## rucklidgeite (PbBi2Te4), atomically thin sheet, 2L
rev-vdW-DF2 results
electron affinity (EA): 4.63 eV

## Hf4Se3S5 [Cm], sheet, 2 layers
HSE06@PBE results
electron affinity (EA): 4.87 eV